DFT results

Within LAK, Zn substituting for Li (Zn_Li) in CuAu-type LiBi (25% Zn) is found to have a D(E) averaged from about 0.4 eV below to about 0.4 eV above EF of 0.343 states/eV per atom.
Within PBE, Rb3NaO12 [I-42m] is found to have a ρ of 2.633 g/cm3, an avg. NN distance rNN of 1.747 Å, a length of lattice vector a of 9.008 Å, a lattice parameter c of 7.327 Å, an avg. distance from Na to its 8 NNs of 2.642 Å and an avg. distance from Rb to its 8 NNs of 3.053 Å.
The (110) surface plane of InSb (4.7 Å film) was studied in PBE+D3, where its surface energy γ equals 0.46 J/m^2.
Within MACE-MPA-0 (machine-learned potential), neutral Ga on the Lu site (Ga_Lu) in cubic LuGa3 [Pm-3m] (32-atom cell, Lu-rich) is found to have an energy of formation of 3.36 eV.
The (10-10) surface plane of rhombohedral ScAlN2 [R-3m] (5.2 Å film) was studied in LDA, where its surface energy γ equals 3.16 J/m^2.
Within PBEsol, a neutral Si vacancy (next to 6 Co, 1 Cr and 6 Si) in CrCo3Si4 [R3] (32-atom cell, from the pure elements) is found to have an energy of formation of 2.88 eV.
Within PBE, the (10-10) surface plane of rhombohedral TaNbC2 [R-3m] (3.7 Å film) is found to have a computed band-gap energy of 0.00 eV.
orthorhombic MoGeSi [Cmcm] was studied in SevenNet-0 (machine-learned potential), where its wavenumber of the lowest-lying optical phonon at the Brillouin zone centre (negative if imaginary) equals 82.63 cm-1.
Cs2Zn2Cl3Br3 [P-6m2] was studied in PET-OMAD-S (machine-learned potential), where its compression modulus equals 16 GPa.
The (10-10) surface plane of hexagonal Ta2NbN3 [P-62m] (18.0 Å film) was studied in PET-OMat-S (machine-learned potential), where its surface energy γ equals 2.81 J/m^2.
Within PBEsol, the (110) surface of MoB [I41/amd] (4.4 Å film) is found to have a surface energy γ of 3.07 J/m^2.
The (001) surface plane of orthorhombic SrCaSi [Pnma] (9.0 Å film) was studied in PBE, where its ionisation energy equals 1.56 eV.
The (0001) surface plane of corundum-type In2O3 (4.9 Å film) was studied in PBE, where its computed Eg^dir equals 1.250 eV. Experiment gives bulk In2O3 (cubic, Ia-3) a band gap of 2.8 eV (direct).
A neutral N vacancy (site 7 of 8) in Si5GeN8 [Pm] (42-atom cell) was studied in PBE, where its mean radial displacement of the defect's first coordination shell (positive outward) equals -0.064 Å and its largest displacement magnitude among host-lattice atoms equals 0.165 Å.
Within PET-MAD-S 1.6+D3(BJ) (machine-learned potential), Bi substituting for Te (Bi_Te) in trigonal MoSTe [P-3m1] (1 in 8) is found to have a ΔE_sub of 0.78 eV.
Within PBE, Sn substituting for In (Sn_In) (site 1 of 3) in rhombohedral ScIn3O6 [R3] (1 in 9) is found to have a ΔE_sub of 0.80 eV.
A neutral Cd vacancy in fluorite CdF2 [Fm-3m] (24-atom cell) was studied in WC, where its computed widest DOS gap near the Fermi level EF equals 3.434 eV and its computed highest occupied to lowest unoccupied eigenvalue gap equals 0.000 eV. Experiment gives undoped CdF2 (Fm-3m) a band gap of 8.0 eV (approximate).
Within PBE, the (001) surface plane of monoclinic PdNiSi2 [P21] (13.9 Å film) is found to have a D(E) averaged from about 0.2 eV below to about 0.2 eV above EF of 0.406 states/eV per atom.
The neutral Y self-interstitial (Y_i) in NaCl-type YAs (32-atom cell, Y-rich) was studied in LDA (remark: doubtful: it includes the strain energy of another functional's geometry), where its energy of formation equals 3.51 eV.
Within PBEsol, Na3LiS4 [P-6m2] is found to have a formation energy from the elements of -0.87 eV/atom.
Within AM05, Br substituting for S (Br_S) (site 1 of 3) in monoclinic Rb2GeS3 [C2/m] (16.7% Br) is found to have a cell spin magnetic moment of 1 μ_B and a highest spin moment of any atom of 0.288 μ_B.
Within HSE06, the (001) surface of LuGaO3 [C2/m] (17.9 Å film) is found to have a conduction band minimum below the vacuum level of 4.09 eV.
Within rVV10, a two-dimensional structure of 3R graphite (C) (4 layers) is found to have an avg. NN distance rNN of 1.426 Å, a thickness between the outermost atoms of 10.19 Å and a mean interlayer distance of 3.397 Å.
Within RPBE, the (110) surface of AlN [F-43m] (7.7 Å film) is found to have a conduction band minimum below the vacuum level of 2.86 eV. Experimentally, AlN (phase not stated) has an electron affinity of 1.9 eV (clean surface, approximate).
The (001) surface plane of cubic NiAs2 (11.6 Å film) was studied in PET-OMat-S (machine-learned potential), where its surface energy γ equals 0.71 J/m^2.
Within PET-MAD-S 1.6 (machine-learned potential), the (11-20) surface plane of trigonal TiSi3C4 [P3m1] (6.3 Å film) is found to have a surface energy γ of 2.42 J/m^2.
The (11-20) surface plane of NiAs-type IrSn (6.1 Å film) was studied in PBEsol (remark: doubtful: it includes the strain energy of another functional's geometry), where its surface energy γ equals 1.63 J/m^2.
The (100) surface plane of tetragonal MoIrCuAl6 [I4mm] (4.0 Å film) was studied in PBE, where its D(E) averaged from about 0.2 eV below to about 0.2 eV above EF equals 0.593 states/eV per atom.
S substituting for N (S_N) (next to 4 Ge) in rhombohedral Ge5SiN8 [R-3m] (1 in 16) was studied in MACE-MPA-0 (machine-learned potential), where its ΔE_sub equals 3.06 eV.
The (110) surface plane of tetragonal ScInN2 [P4/mmm] (9.1 Å film) was studied in rSCAN, where its computed Eg^dir equals 1.009 eV.
Within r2SCAN, rhombohedral InAlPSb [R3m] is found to have a cell volume per atom of 27.5 A^3/atom.
Within PBEsol, the (110) surface plane of chalcopyrite CdGeAs2 (12.6 Å film) is found to have a surface energy γ of 0.57 J/m^2.